{"formula": "CsInO2", "sg": "R-3m", "xc": "derived from AFQMC on cohesion (with the RPA's size correction)", "correlation contribution to E_coh [eV atom⁻¹]": 2.00}
{"formula": "AsCuGa2Se2", "sg": "I-4m2", "xc": "derived from AFQMC on cohesion (with the RPA's size correction)", "correlation contribution to E_coh [eV atom⁻¹]": 1.64}
{"formula": "Zn3PoO6", "sg": "R3", "xc": "derived from AFQMC on cohesion (with the RPA's size correction)", "correlation contribution to E_coh [eV atom⁻¹]": 2.00}
{"formula": "ZnGa2GeAs4", "sg": "I-42m", "xc": "derived from AFQMC on cohesion (with the RPA's size correction)", "correlation contribution to E_coh [eV atom⁻¹]": 1.66}
{"formula": "Cu2S", "sg": "Cmc21", "xc": "derived from AFQMC on cohesion (with the RPA's size correction)", "correlation contribution to E_coh [eV atom⁻¹]": 2.00}
{"formula": "HgSe2Zn", "sg": "R3m", "xc": "derived from AFQMC on cohesion (with the RPA's size correction)", "correlation contribution to E_coh [eV atom⁻¹]": 1.15}
{"formula": "GeO4Si", "sg": "I-4", "xc": "derived from AFQMC on cohesion (with the RPA's size correction)", "correlation contribution to E_coh [eV atom⁻¹]": 1.93}